| formula | case | functional | remark | result |
|---|---|---|---|---|
| Ge(111) with one F on each top Ge atom | etch step (*Ge)2GeF2 + Cl2(g) → (*Ge)GeClF2 + *GeCl (Cl2 breaking the Ge-Ge back bond; once the site has reacted with 1 F2), 1.25 nm² cell | RPBE//r2SCAN+rVV10 | not checked against measurements; an adsorbed atom starts beneath the surface | adsorption energy before reaction (negative if bound) 0.20 eV; reaction energy (from the separated reactants to the product, at the best site found) -0.79 eV |
| SiO2(101) (α-cristobalite, 4.9 single silanols/nm²) | reaction O-H* + Pd(acac)2 → O-Pd(acac)* + Hacac (first ligand exchange), 1.63 nm² cell | HSE06-D3(BJ)//r2SCAN+rVV10 | not checked against measurements | adsorption energy before reaction (negative if bound) -1.65 eV; reaction energy (from the separated reactants to the separated products) 0.94 eV; reaction energy (from the separated reactants to the separated products, at the best site found) 0.15 eV; reaction energy (from the separated reactants to the adsorbed products, before desorption) -0.90 eV; desorption energy of the gaseous product 1.84 eV |
| NH2/NH-terminated β-Si3N4(0001) (6.0 and 6.0 nm⁻², respectively) | reaction N-SiH2(NHtBu)* + H → N-SiH(NHtBu)* + H2 (hydrogen abstraction by a radical; following N-H* + SiH2(NHtBu)2 → N-SiH2(NHtBu)* + tBuNH2; the grafted Si is bonded to one NH of the surface), 1.50 nm² cell | rev-vdW-DF2//r2SCAN+rVV10 | not checked against measurements; no other adsorption site was searched | adsorption energy before reaction (negative if bound) -0.16 eV |
| Si(100)(2×1) with two Cl atoms per dimer (one on each Si) | etch step ClF(g) → Cl (on the site's neighbour Si and a further Si) + F (on the site's own Si), with the surface's Si-Si parted, and Si-Cl formed (the first reaction of ClF near the Si-Si dimer bond of (*Si)2(*SiCl)SiCl), 1.18 nm² cell | RPBE//r2SCAN+rVV10 | not checked against measurements | adsorption energy before reaction (negative if bound) 0.10 eV |
| unterminated a-Al2O3 slab | etch step *AlBr + HBr(g) → *AlBr-Br + H (on 1 Br) (HBr splitting its H-Br bond; once the site has reacted with 1 HBr), at a site with one Al that starts bonded to O at 1.71, O at 1.79, O at 1.82 and Br at 2.27 Å, 1.11 nm² cell | rev-vdW-DF2//r2SCAN+rVV10 | not checked against measurements; one patch of a glass that a learned potential made | adsorption energy before reaction (negative if bound) -0.62 eV |